Computed values

Calculations on an O-on-F antisite in Li2B6O9F2 (Cc, monoclinic) (site 4a at 0.27 0.36 0.15) with r2SCAN with HSE06 band edges yield an emission peak energy for radiative electron capture in charge state 0 of 4.14 eV.

Calculations on C on O's site in SrWON2 (P1) (site 1a at 0.25 0.75 0.27) with r2SCAN with HSE06 band edges yield an emission peak energy for radiative hole capture in charge state -2 of 0.44 eV.